First-principles data

## ordered Zr₀.₅Ti₀.₅N (R-3m), neutral titanium vacancy, periodic cell with 28 atoms
LAK results
density of states within about 0.4 eV of the Fermi level: 0.282 states/eV per atom

## Al₆PAs₃Sb₂ (P1)
r2SCAN results
computed widest gap near the Fermi level: 1.000 eV
computed gap between filled and empty levels: 1.000 eV

## ordered Rb₀.₇₅Na₀.₂₅LiO (Pm)
SevenNet-0 (machine-learned potential) results
highest zone-centre vibration of the computed cell: 746.5 cm⁻¹

## CoPd₂Ni₃ intermetallic (Amm2)
MACE-MPA-0 (machine-learned potential) results
shear modulus (Hill average): 83.97 GPa
Young's modulus (Hill average): 219.3 GPa
Poisson's ratio (Hill average): 0.306
longitudinal speed of sound in a polycrystal: 5.521 km/s
transverse speed of sound in a polycrystal: 2.918 km/s
elastic Debye temperature: 417.7 K

## NiPtGeSi (P2₁/m)
LDA results
density of states within about 0.2 eV of the Fermi level: 0.351 states/eV per atom

## (100) ordered MgSn₀.₅Si₀.₅N₂ surface (I-4), film 4.7 angstroms in thickness
HSE06@PBE results
computed smallest direct gap: 1.728 eV

## BiSbSe₂Te (R3m), two-dimensional (2D) nanosheet, 2-layer slab
HSE06@PBE results
electron affinity: 4.57 eV

## LaSbTe (P4/nmm), neutral lanthanum vacancy, periodic cell with 24 atoms
revTPSS results
remark: doubtful
density of states within about 0.4 eV of the Fermi level: 0.474 states/eV per atom

## defect chalcopyrite CdGa2Se4 (I-4), Bi substituting for Cd, 1 in 5
r2SCAN results
net spin moment of the cell: 0.993 μB
largest spin moment on one atom: 0.209 μB

## lanthanum rhodium silicide LaRhSi₃ (I4mm), (100) surface plane, film 8.5 angstroms in thickness
rev-vdW-DF2 results
work function: 4.19 eV

## TiSiO4 (Cmmm), (010) surface, 6.3 Å film
rigid-ion Morse (force field) results
surface energy: 1.53 J/m2

## 4H-SiC (P63mc), (10-10) surface, 10.7 Å film, hydrogen-capped
r2SCAN results
distance between the film's outermost nuclei other than H: 9.741 Å
shortest distance between two atoms other than H: 1.872 Å